TaScN (P4/nmm)
functional: HSEsol
theoretical band gap: 0.00 eV

dolomite CaMg(CO3)2 (R-3)
functional: r2SCAN+U
magnetic moment: 0.00 μB/atom

MoAlGa6In8F32 (P1)
functional: HSE06
theoretical band gap: 2.95 eV

Sc2Ca7O10(103) surface (P-1)
functional: r2SCAN
ionization potential: 4.49 eV